bare (001)-oriented C54 TiSi2 compared to amorphous SiO2 having 4.1 OH sites per square nanometer, initial uptake of HfCl4 after the inhibitor acetylacetone (enol) (100 Pa; a full layer wherever it stays), precursor at 10 Pa by transition-state theory on rev-vdW-DF2//r²SCAN+rVV10 (no better than guessing on published processes) (remark: this method missed its lab check on sticking probabilities; first steps on ideal surfaces, not a film's selectivity; one patch of a glass that a learned potential made; the limits are for a further step that takes 1 s or no time; the slab has a lower form; this approach missed its lab check on selectivity; uptake on TiSi2(001) may be too high) -> lower limit of log10(uptake rate on TiSi2(001) / uptake rate on SiO2) at 150 °C -21.5, lower limit of log10(uptake rate on TiSi2(001) / uptake rate on SiO2) at 250 °C -20.4, lower limit of log10(uptake rate on TiSi2(001) / uptake rate on SiO2) at 350 °C -19.3, log10 of the TiSi2(001)/SiO2 uptake rate ratio, upper limit, at 150 °C -13.0, log10 of the TiSi2(001)/SiO2 uptake rate ratio, upper limit, at 250 °C -11.0, log10 of the TiSi2(001)/SiO2 uptake rate ratio, upper limit, at 350 °C -9.3